DFT results

Compound, Space group, System, Method, Remark, Result, experiment
delta-MoN, P63mc, "O substituting for N (site 2 of 2), 4.17% O", PBE, -, a-axis lattice constant 5.745 angstrom; cell length c 5.680 angstrom; average nearest-neighbor distance at the 6-coordinate dopant site 2.247 angstrom; per-atom volume change ΔV/V_0 0.099 %, -
PbHfS3(010) surface, Pnma, 5.7 Å film, PBE, -, CBM depth below vacuum 4.03 eV, -
Zr3HfO8, Amm2, "neutral V_{Zr} (site 1 of 2), 24-atom cell", PBEsol, -, net spin magnetisation per cell 4 Bohr magnetons; maximum site-projected spin moment 0.622 Bohr magnetons, -
cubic perovskite barium metatitanate, -, -, LDA, -, B_0 195 GPa, bulk modulus 200 GPa (cubic perovskite)
Sc3BIn, R-3m, -, r²SCAN, doubtful, "near-Fermi-level density of states (DOS, window half-width ≈ 0.4 eV) 0.713 states/eV per atom", -
WMoC2, P-3m1, "S_{C}, 1 in 18", PBE, doubtful: it includes the strain energy of another functional's geometry, energy of substitution 0.07 eV, -
HfNb2CN2, P-3m1, "O substituting for C, 1 in 4", PBEsol, -, energy of substitution -2.61 eV, -
Cd2AsCl(11-20) surface, P3m1, 4.4 Å film, revPBE+D3(BJ), -, ionization energy 5.35 eV, -
fcc copper, -, -, LDA, -, "near-Fermi-level density of states (DOS, window half-width ≈ 0.4 eV) 0.307 states/eV per atom; VRH shear modulus G 71.79 GPa; VRH-averaged elastic modulus E 192.6 GPa; elastic constant C11 251.9 GPa; elastic constant C12 177.0 GPa; elastic constant C44 110.9 GPa", "shear modulus 46 GPa (99.90% pure), Young's modulus 125 GPa (annealed), C11 170 GPa (fcc, single crystal, listed beside 0 K calculations), C12 121.4 GPa (fcc), C44 75 GPa (single crystal, 300 K)"
HfZrO4 (hafnium zirconate), P21/m, "(010) facet, 3.6 Å film", SevenNet-l3i5 (machine-learned potential), -, surface formation energy 0.81 J m-2, -
HfO2 (hafnium(IV) oxide), -, "slab model of the (001) surface, about 8 Å thick", HSE06@PBE, -, "calculated direct gap E_g,dir 4.803 eV", -
Li3As, Fm-3m, -, PBE+D3(BJ), -, "calculated direct gap E_g,dir 2.265 eV", -
Hf4ZrN5, R-3m, "neutral N vacancy (site 2 of 3), 40-atom cell, from the pure elements", MACE-MPA-0 (machine-learned potential), -, defect formation enthalpy ΔH_f 3.21 eV, -
ZnZrO3, C2/m, -, PW91, -, m_e* 0.45 m_e, -
Co3Pd(100) surface, Imm2, 7.7 Å film, PBEsol, -, mean distance to the closest neighbouring atom 2.383 angstrom; film thickness t from the outermost nuclear positions 6.791 angstrom; shortest interatomic contact 2.317 angstrom, -
ScAlIn2O6, R3, -, MACE-MPA-0+D3(BJ) (machine-learned potential), -, formation energy from the elements -2.61 eV atom⁻¹, -